[r2SCAN] MgGaBSe2STe in P1, triclinic (remark: doubtful): hole mass (harmonic mean over directions) = 1.107 m_e
[PBEsol] rhombohedral ErOF, -1% biaxial strain parallel to (0001): net moment = 1.0 μB/atom
[PBEsol] PtPd2Zn6 in C2/m, monoclinic: density of states within about 0.2 eV of the Fermi level = 0.253 states/eV per atom
[MACE-MPA-0 (machine-learned potential)] CaRuFeP2 in I-4m2, tetragonal: bulk modulus = 84 GPa